DFT results

| Compound | System | Functional | Remark | Enthalpy at 298 K relative to the separated reactants [kJ/mol] |
|---|---|---|---|---|
| the product complex of the gas-phase abstraction SiH(N(CH3)2)3 + F → SiH(N(CH2)(CH3))(N(CH3)2)2 + HF | doublet | r2SCAN-D4//ωB97X-D3(BJ) | not checked against measurements | -234.9 |
| reactant complex of the gas-phase ligand exchange Cu(dmap)2 + Zn(C2H5)2 → Cu(C2H5)(dmap) + Zn(C2H5)(dmap) | doublet; dmap: 1-dimethylamino-2-propoxide | PW6B95-D3(BJ)//ωB97X-D3(BJ) | not checked against measurements | -66.0 |
| intermediate of the gas-phase ligand exchange AlF3 + Al(N(CH3)2)3 → Al(N(CH3)2)F2 + Al(N(CH3)2)2F | S = 0, new bonds formed and old bonds not yet broken | ωB97M-V//ωB97X-D3(BJ) | not checked against measurements | -239.3 |
| prereaction complex for gas-phase formation of MoClF₄ and HCl from MoCl₂F₃ and HF by protonolysis | doublet spin state | PBE0-D3(BJ)//ωB97X-D3(BJ) | not checked against measurements | -30.2 |
| exit-channel complex of the gas-phase SiHCl₂CH₃ + Al(CH₃)₃ → SiHCl(CH₃)₂ + Al(CH₃)₂Cl ligand exchange | calculated as a singlet | ωB97M-V//ωB97X-D3(BJ) | not checked against measurements | -125.2 |
| reactant complex of the gas-phase protolysis Sc(Me-amd)3 + H2O2 → Sc(Me-amd)2(OOH) + HMe-amd | singlet; HMe-amd: N,N'-dimethylacetamidine, Me-amd: N,N'-dimethylacetamidinate | PBE0-D3(BJ)//ωB97X-D3(BJ) | not checked against measurements | -55.4 |
| reactant complex of the gas-phase ligand exchange MoH2(EtCp)2 + AlCl3 → MoH(EtCp)2Cl + AlHCl2 | calculated as a singlet | PBE0-D3(BJ)//ωB97X-D3(BJ) | not checked against measurements | -156.9 |
| gas-phase Hf(C₂H₅)Cl₃···Zn(C₂H₅)₂ adduct formed prior to ligand exchange to Hf(C₂H₅)₂Cl₂ and Zn(C₂H₅)Cl | calculated as a singlet | PBE0-D3(BJ)//ωB97X-D3(BJ) | not checked against measurements | -20.1 |
| reactant complex of the gas-phase abstraction Ti(N(CH3)2)2Cl2 + OH → Ti(CH3NCH2)(N(CH3)2)Cl2 + H2O | doublet spin state | PBE0-D3(BJ)//ωB97X-D3(BJ) | not checked against measurements | -200.5 |
| prereaction complex for gas-phase formation of InClI₂ and HCl from InCl₂I and HI by protonolysis | calculated as a singlet | r2SCAN-D4//ωB97X-D3(BJ) | not checked against measurements | -29.3 |
| the product complex of the gas-phase protolysis RuClF4 + HCl → RuCl2F3 + HF | quartet | r2SCAN-D4//ωB97X-D3(BJ) | not checked against measurements | -85.6 |
| gas-phase Sc(CH₃)₂Cl···Al(CH₃)₃ adduct formed prior to ligand exchange to Sc(CH₃)₃ and Al(CH₃)₂Cl | calculated as a singlet | r2SCAN-D4//ωB97X-D3(BJ) | not checked against measurements | -182.8 |
| precursor complex of the gas-phase proton-transfer ligand exchange Cu(acac)2 + HN(CH₃)₂ → Cu(N(CH₃)₂)(acac) + Hacac | doublet; Hacac: acetylacetone (enol), acac: acetylacetonate | PW6B95-D3(BJ)//ωB97X-D3(BJ) | not checked against measurements | -48.1 |
| product complex of the gas-phase reaction Hf(CH3)2Cp2 + Si(NH2)4 → Hf(CH3)2(NH2)Cp + Si(NH2)3(cyclo[CHCHCHCHCH]) | singlet; second reactant: a molecular model of an amino group; surface modeled: silicon nitride | ωB97M-V//ωB97X-D3(BJ) | not checked against measurements | 95.7 |
| product complex of the gas-phase ligand exchange Zn(C2H5)2 + Al(N(CH3)2)3 → Zn(N(CH3)2)(C2H5) + Al(N(CH3)2)2(C2H5) | calculated as a singlet | ωB97M-V//ωB97X-D3(BJ) | not checked against measurements | -142.8 |
| intermediate of the gas-phase ligand exchange NbCp(CO)4 + AlCl3 → NbCl(CO)4 + AlCpCl2 | S = 0, new bonds formed and old bonds not yet broken | PW6B95-D3(BJ)//ωB97X-D3(BJ) | not checked against measurements | 1.9 |
| reactant complex for gas-phase abstraction from W(CH₃)₆ by OH to give W(CH₂)(CH₃)₅ and H₂O | doublet spin state | PW6B95-D3(BJ)//ωB97X-D3(BJ) | not checked against measurements | -9.3 |
| intermediate formed when Hf(CH₃O)₄ undergoes gas-phase ligand exchange with SiH₂Cl₂ to yield Hf(CH₃O)₃Cl and SiH₂ClOCH₃ | S = 0, new bonds formed and old bonds not yet broken | PBE0-D3(BJ)//ωB97X-D3(BJ) | not checked against measurements | -34.4 |
| post-reaction adduct of the vapor-phase protonolysis Sb(N(CH₃)₂)3 + N₂H₄ → Sb(N(CH₃)₂)2(NH₂NH) + HN(CH₃)₂ | calculated as a singlet | PBE0-D3(BJ)//ωB97X-D3(BJ) | not checked against measurements | -26.5 |
| encounter complex for gas-phase formation of Y(N(CH₃)₂)Cl₂ and SiH₃Cl from YCl₃ and SiH₃N(CH₃)₂ by ligand exchange | calculated as a singlet | r2SCAN-D4//ωB97X-D3(BJ) | not checked against measurements | -137.5 |
| reactant complex for gas-phase oxidative addition of SiH₂Cl₂ to NiCl₂ to give NiH(SiHCl₂)Cl₂ | spin triplet | ωB97M-V//ωB97X-D3(BJ) | not checked against measurements | -41.3 |
| pre-reaction adduct for gas-phase formation of Al(OSiH₂OSiH₂OH)(CH₃)₂ and CH₄ from Al(CH₃)₃ and HOSiH₂OSiH₂OH | singlet; path: direct proton transfer from the second OH; second reactant: a molecular model of a pair of neighbouring silanols; surface modeled: silica | ωB97M-V//ωB97X-D3(BJ) | not checked against measurements | -78.7 |
| reactant complex of the gas-phase insertion Ti(CH3)2Cp2 + SiCl2 → Ti(SiCl2CH3)(CH3)Cp2 | calculated as a singlet | r2SCAN-D4//ωB97X-D3(BJ) | not checked against measurements | -48.2 |
| the reactant complex of the gas-phase ligand exchange HfF4 + SiH(CH3)3 → HfHF3 + SiF(CH3)3 | singlet | ωB97M-V//ωB97X-D3(BJ) | not checked against measurements | -33.0 |
| prereaction complex for gas-phase formation of Ta(PH₂)Br₄ and HBr from TaBr₅ and PH₃ by protonolysis | calculated as a singlet | PW6B95-D3(BJ)//ωB97X-D3(BJ) | not checked against measurements | -70.2 |
| encounter complex of WBr₅ and SiF₂ preceding the gas-phase insertion that yields W(SiBrF₂)Br₄ | doublet spin state | PBE0-D3(BJ)//ωB97X-D3(BJ) | not checked against measurements; strong spin-orbit coupling is left out | -30.3 |
| product complex of the gas-phase protolysis MgCp2 + HCl → MgCpCl + CpH | calculated as a singlet | r2SCAN-D4//ωB97X-D3(BJ) | not checked against measurements | -78.0 |
| the reactant complex of the gas-phase ligand exchange Si(OCH3)4 + Zn(C2H5)2 → Si(CH2CH3)(OCH3)3 + Zn(C2H5)(CH3O) | singlet | r2SCAN-D4//ωB97X-D3(BJ) | not checked against measurements | -33.4 |
| encounter complex of TiBr₄ and SiHCl preceding the gas-phase insertion that yields Ti(SiHBrCl)Br₃ | calculated as a singlet | PW6B95-D3(BJ)//ωB97X-D3(BJ) | not checked against measurements | -73.8 |
| reactant complex of the gas-phase reaction Mo(MeCp)(CO)(NO) + Si(OH)(OSiH3)3 → MoH(OSi(OSiH3)3)(MeCp)(CO)(NO) | singlet; second reactant: a molecular model of a lone silanol; surface modeled: silica | PW6B95-D3(BJ)//ωB97X-D3(BJ) | not checked against measurements | -167.9 |
| pre-reactive complex of the gas-phase protonolysis reaction WOF₄ + (CH₃)₃CNH₂ -> WO((CH₃)₃CNH)F₃ + HF | calculated as a singlet | r2SCAN-D4//ωB97X-D3(BJ) | not checked against measurements | -114.2 |
| an intermediate of the gas-phase ligand exchange Rh(Me-amd)(CO)2 + AlCl3 → RhCl(CO)2 + Al(Me-amd)Cl2 | singlet, with both the old and the new bonds; Me-amd: N,N'-dimethylacetamidinate | PBE0-D3(BJ)//ωB97X-D3(BJ) | not checked against measurements | -180.7 |